{"formula": "Mo", "sg": "No. 229", "case": "substitutional-interstitial Cu-N pair (Cu on the Mo site), 108-site supercell, 1.92 Å apart, sharing 4 host neighbours, N beside 5 Mo", "xc": "RPBE on rescaled r2SCAN geometries", "remark": "not checked against measurements; the interaction reaches far, so further shells and periodic images may matter", "binding energy (positive for attraction) [eV]": 0.629}
{"formula": "Ru", "sg": "No. 194", "case": "C-Cl pair, with C interstitial and Cl substituting off-center for Ru,, 96-site supercell, 4.78 Å apart, sharing no host neighbours, C beside 6 Ru, Cl beside 3 Ru", "xc": "PBEsol on rescaled r2SCAN geometries", "remark": "not checked against measurements; may include binding to the vacancy beside Cl; the interaction reaches far, so further shells and periodic images may matter", "binding energy (positive for attraction) [eV]": 0.108}